First-principles data

4H-Ge by HSE06 => theoretical band gap Eg 0.63 eV
GaInO₃ II (101̄0) surface, film 8.6 angstroms in thickness by PBEsol => ionisation energy 6.17 eV
Al₃AsGa₂Sb₄ (100) surface (space group Imm2, No. 44), film 6.5 angstroms in thickness by PBE => ionisation energy 4.75 eV
hexagonal close-packed Ru (0001) surface, film 12.7 angstroms in thickness by WC => theoretical band gap Eg 0.00 eV; vs experiment: bulk Ru (hexagonal, P63/mmc): band gap = 0 eV (a metal, no gap)
tetragonal double perovskite GaO₆SbSr₂ (100) surface, film 11.0 angstroms in thickness by PBEsol => specific surface energy 1.24 J/m²
ZrW2 (space group Fd-3m), neutral W vacancy, 24-atom cell, W-rich by BLYP (remark: doubtful: it includes the strain energy of another functional's geometry) => E_f 2.94 eV
Ga4B2Sb3P3 (space group P1) by PET-MAD-S 1.6 (machine-learned potential) => enthalpy of formation -0.09 eV/atom
HfTiO4 (space group P-421m), (100) surface, 9.3 Å film by LDA => specific surface energy 1.30 J/m²
NbS₈W₃ (space group Pm, No. 6) by LDA (remark: doubtful: it includes the strain energy of another functional's geometry) => enthalpy of formation -0.91 eV/atom
PdSe₂ (001) surface (space group Pa3̄, No. 205), film 9.4 angstroms in thickness by optB86b-vdW (remark: doubtful: it includes the strain energy of another functional's geometry) => specific surface energy 0.53 J/m²
GeS₄Se₄Sn₃ (space group P3m1, No. 156), two-dimensional crystal, 1-layer-thick film by vdW-DF-C09 (remark: doubtful) => ionisation energy 6.33 eV
Al₄CuRu (101) surface (space group P4/mmm, No. 123), film 10.0 angstroms in thickness by r2SCAN (remark: doubtful) => electronic density of states near the Fermi level (within about 0.2 eV) 0.453 states/eV per atom
Pt₄S₃Se₄Te (space group P3m1, No. 156), Br_Se (site 2 of 2), 1/12 substitution by PBEsol => unit-cell parameter a 7.430 Å, c-axis length 5.036 Å, mean distance between the dopant and its 3 nearest neighbours 2.663 Å, relative change in volume per atom 1.102 %
ordered Zr₀.₂₅Ti₀.₇₅Si (space group Pm, No. 6), Al_Si (site 1 of 4), x_Al = 3.12% by PBEsol => electronic density of states near the Fermi level (within about 0.4 eV) 0.397 states/eV per atom
N₂NaTa (112̄0) surface (space group R3̄m, No. 166), film 7.8 angstroms in thickness by r2SCAN => conduction band minimum below the vacuum level 2.66 eV
tetrataenite (FeNi), (110) surface, film 14.0 angstroms in thickness by PET-OMat-S (machine-learned potential) => specific surface energy 2.48 J/m²
CuPt-ordered InP₀.₅As₀.₅ (112̄0) surface, film 6.3 angstroms in thickness by PBE0@PBE => ionisation energy 5.72 eV
CdCl2, neutral Cd vacancy in a sheet, 36-atom cell by WC => net magnetic moment of the simulation cell (spin only) 2 μ_B, largest local spin magnetic moment μ_spin 0.249 μ_B
LiCaMg2 (space group P4/mmm) by PET-MAD-S 1.6 (machine-learned potential) (remark: without LO-TO splitting) => highest-frequency Γ mode without LO–TO splitting 307 1/cm
Al₂NiRu, (110)-oriented film, approximately 10 Å thick by PBE => vacuum work function 4.80 eV
BiSbSeTe₂ (space group Pm, No. 6) by PET-OMAD-S+D3(BJ) (machine-learned potential) => modulus of rigidity (Hill average) 22.40 GPa, E_VRH 58.23 GPa
MgO₆Si₂Zn (space group C2/c, No. 15) by PBEsol => volume 11.0 Å3/atom
HfTiZr2O8 (space group Fmm2) by HSEsol => theoretical largest eigenvalue gap in the neighborhood of the Fermi level 5.114 eV, theoretical energy gap between occupied and unoccupied states 5.114 eV
Ag₃Au (0001) surface (space group P6₃/mmc, No. 194), film 4.7 angstroms in thickness by LDA (remark: doubtful: it includes the strain energy of another functional's geometry) => specific surface energy 1.13 J/m²
ordered Pt₂Si₀.₂₅Ge₀.₇₅ (space group I4/mmm, No. 139) by PBEsol => crystal density 15.49 g/cm^3, average nearest-neighbor distance 2.485 Å, unit-cell parameter a 5.590 Å, c-axis length 12.39 Å, avg. distance from Si to its 8 NNs 2.472 Å, avg. distance from Ge to its 8 NNs 2.525 Å
InGaAlAs3 (space group Imm2), (100) surface, 4.2 Å film by HSE06 => theoretical lowest direct band-gap energy E_dir 2.157 eV
Ge₅S₄Se₄Sn₃ (space group Pm, No. 6) by rev-vdW-DF2 => enthalpy of formation -0.39 eV/atom
AlGa₂P₃ (space group Imm2, No. 44), neutral Gaᵢ, calculated in a cell of 30 atoms by PBEsol => largest displacement of a host atom 0.244 Å
NbSi₂ (space group P3₂12, No. 153), neutral Vac_Nb, Nb-rich limit, 27-atom supercell by RPBE (remark: doubtful: it includes the strain energy of another functional's geometry) => E_f 3.76 eV
W2Mo2Te5Se3, sheet by vdW-DF-cx (remark: doubtful: it includes the strain energy of another functional's geometry) => enthalpy of formation -0.16 eV/atom
hexagonal La₂O₃ by HSE06@PBE => theoretical largest eigenvalue gap in the neighborhood of the Fermi level 5.638 eV, theoretical energy gap between occupied and unoccupied states 5.638 eV; vs experiment: band gap = 6.0 eV
F₆TiTl₂ (112̄0) surface (space group P3̄m1, No. 164), film 11.8 angstroms in thickness by PBEsol+U => specific surface energy 0.25 J/m²